First-principles data

Ga$_{3}$Bi in No. 194; r²SCAN; volume: 22.8 Å³/atom
Ba$_{3}$AlSn$_{2}$ in No. 62; r²SCAN; states at the Fermi level: 0.19 per eV per atom